Calculated properties

According to r²SCAN+rVV10, the reaction C-C + HBr → C-Br + H-C of one molecule with one C-C bond in hydrogenated amorphous carbon (a-C:H, 36 at.% H, C96H54 cell) (at one 1.57 Å bond picked as typical, with the attacked C bonded to 1 H and 3 C, and the leaving C to 4 C at angles of 98°, 104° and 121° to the bond, in the product) (remark: the glass is a bond-switching model; the product is barely a minimum) has a distance from the attacked C to the leaving C of 2.73 Å, a distance from the attacked C to the molecule's Br of 2.15 Å, a distance from the molecule's Br to the transferred H of 2.56 Å and a distance from the leaving C to the transferred H of 1.07 Å.